DFT results

Calculations on Zr8Al5N4 [P63/m] with r2SCAN yield an enthalpy of formation of -1.15 eV per atom.